Sr2CaFeO4 (Pmmm) by PBE (remark: doubtful: it includes the strain energy of another functional's geometry) => E_f -2.15 eV/atom
Sn2GePb (Pm) by rev-vdW-DF2 => E_f 0.15 eV/atom